Compound, Space group, Case, Functional, Remark, net spin moment [μ_B/atom]
Fe₇Ni₂, -, "(0001) thin film, ~7 Å thick ({111} of the parent cubic lattice), outermost Fe replaced by Mn", optPBE-vdW, -, 2.50
BaEu₂NiO₅, Immm, "(100) surface, 3.8 Å thick film", r2SCAN, doubtful: the cell isn't fully relaxed, 1.56
La₂PuB₆C₃, R3̄m, -, SOGGA, not the ground state, 0.39
RbSmC₂O₆, C2/c, -, PBEsol, -, 0.50
Fe₃Ga₂, R3̄m, "(101̄1) surface, 16.7 Å thick film", EV93, -, 1.25
LiCrBr4, P2/m, "sheet, 1 layer", LDA+U, -, 0.50
beta-Co₂P₂O₇, -, -, PBEsol, -, 0.55
Co4Zn, I4/m, "(101) surface, 8.9 Å film", HSE06, "doubtful: the cells may be in different spin or electronic states, so their differences needn't come from the stated change", 1.47
SrCo₂Ga₂, I4/mmm, "(100) surface, 8.3 Å thick film", LDA, -, 0.28
Fe₈Co₂Si, C2/m, -, HISS, -, 2.38
Ti₄Cu₃Ag₃, Amm2, -, PBEsol, not the ground state, 0.19
TiCrN, P4/nmm, "(100) surface, 7.3 Å thick film", r2SCAN, doubtful, 0.27
CmCl₃, P6₃/m, "(101̄0) surface, 6.4 Å thick film", BEEF-vdW, -, 1.75
CrRh, P4/mmm, "(110) surface, 5.5 Å thick film", LDA, -, 1.37
MnFe₂Ni₃, Amm2, "(110) surface, 4.9 Å thick film", BLYP, -, 1.84
BaFe₂H₆, P6/mmm, "(101̄1) surface, 9.2 Å thick film", r2SCAN+rVV10, -, 0.59
Co₅Al, P6̄2m, -, r2SCAN, -, 1.42
Nb₂RuCo₃, P6₃/mmc, "(101̄0) surface, 4.1 Å thick film", r2SCAN, -, 0.78
Fe₃As, Pm3̄m, -, HSEsol, -, 2.19
Mn₃IrRhSe₈, Cm, -, HISS, not the ground state, 0.85
Ni₅O₈, C2/m, -, PBEsol, not the ground state, 0.21
MnIr₃Al₂, P3̄m1, "(101̄0) surface, 11.0 Å thick film", optB88-vdW, -, 0.63
SrMnSb₂, P4/nmm, -, SCAN+rVV10, not the ground state, 1.03
V₂IrTe₆, C2/m, -, HSE06, -, 0.38